First-principles data

We ran r2SCAN+D3(BJ) on SnTiS$_4$ (space group P$\bar{3}$m1, No. 164) and found that its lattice parameter a is 3.547 Å and its c-axis length is 11.62 Å.